First-principles data

| compound | symmetry | case | functional | E_form [eV/atom] |
|---|---|---|---|---|
| molybdenum iron silicide (Mo₂Fe₃Si) | P6₃/mmc | - | r2SCAN meta-GGA | -0.18 |
| CsMgFeSe₂S | Cmcm | - | r2SCAN+rVV10 | -1.14 |
| sodium nickel iron oxide (Na₂NiFeO₄) | P1̄ | - | r2SCAN meta-GGA | -1.56 |
| LiMnPO₄ | Cc | - | r2SCAN+U | -2.49 |
| KBiSc2Se6 | Cm | - | HSE06+D3 | -1.31 |
| Gd-Pt-In compound GdPtIn | P6̄2m | - | DFT (PBE) | -0.98 |
| TlBaBiSnTe5 | P3m1 | - | r2SCAN+rVV10 | -0.56 |
| scandium osmium silicide (Sc₂OsSi₂) | C2/m | - | r2SCAN meta-GGA | -0.88 |
| ordered CoI₀.₇₅Br₂.₂₅ | R32 | - | r2SCAN meta-GGA | -0.40 |
| yttrium aluminum fluoride (YAlF₆) | Fm3̄m | spin polarization neglected | DFT (PBE) | -3.83 |
| palladium gallium germanide (Pd₆Ga₂Ge) | P6̄2m | - | DFT (PBE) | -0.57 |
| calcium yttrium sulfide (Ca₂Y₂S₅) | C2/m | - | DFT (PBE) | -2.09 |
| KCuThSe3 | Cmcm | - | rev-vdW-DF2 | -1.34 |
| lanthanum copper tin sulfide (LaCuSnS₃) | P2₁/m | - | DFT (PBEsol) | -1.13 |
| A15 Ti3Ir | Pm-3n | - | r2SCAN meta-GGA | -0.61 |
| lutetium chromium iron silicide (Lu₂CrFeSi₄) | Amm2 | spin polarization neglected | r2SCAN meta-GGA | -0.39 |
| YAcO₂Cl₂ | Pmma | - | r2SCAN meta-GGA | -3.45 |
| Sr₂BC₂N₂(CN) | Cm | - | HSE06 hybrid DFT | -0.26 |
| Sr2CrNbO6 | Fm-3m | - | r2SCAN+rVV10 | -3.15 |
| Pt-Cu-Zn compound Pt₂CuZn | R3̄m | spin polarization neglected | r2SCAN meta-GGA | -0.40 |
| barium chromium sulfide (BaCr₃S₃) | P6₃/m | - | r2SCAN meta-GGA | -1.13 |
| rubidium platinum arsenide (Rb₂PtAs₂) | Cmcm | - | r2SCAN+rVV10 | -0.60 |
| Gd-Ni compound Gd₃Ni₂ | Pnma | - | DFT (PBE) | -0.24 |
| Cs2Rb2Sc3F13 | P4/mmm | - | r2SCAN meta-GGA | -3.75 |
| CsMnTiOF5 | Imma | - | r2SCAN+U | -3.28 |
| NaAgAl2S4 | Pc | - | r2SCAN meta-GGA | -1.16 |
| TeSe₂ | P3̄m1 | - | rev-vdW-DF2 | -0.02 |
| Pt-Al compound PtAl₃ | Pm3̄n | - | DFT (PBE) | -0.51 |
| lanthanum lutetium germanide (La₂LuGe₂) | P4/mbm | - | r2SCAN meta-GGA | -0.88 |
| protactinium manganese silicide (Pa₂MnSi₄) | Amm2 | - | r2SCAN meta-GGA | -0.46 |
| ordered Mg₀.₅Hg₀.₂₅Zn₀.₂₅Po | I4̄2m | - | r2SCAN+rVV10 | -0.42 |
| europium scandium tantalum oxide (Eu₂ScTaO₆) | P2₁/c | - | DFT (PBE) | -3.17 |